Calculated properties

## C3 Nb4 Ta2 in P3̄m1
DFT-PBE results
E_form: -0.59 eV per atom

## S1 Se1 W1 in P3m1
PBE+D3(BJ) results
cell parameter a: 3.215 Å
c lattice constant: 24.93 Å

## tungsten digermanide in Immm, substitutional Ta impurity at the W site, (100)-oriented, in-plane biaxial strain of +0.8%, 1 of 9 sites doped
DFT-PBE results
N(E) within ~0.4 eV of E_F: 0.314 states/eV per atom

## Y2ScAlN4 in P2/m
DFT-HSE06 results
computed largest energy gap near the Fermi level: 1.320 eV
computed electronic gap between occupied and empty levels: 1.320 eV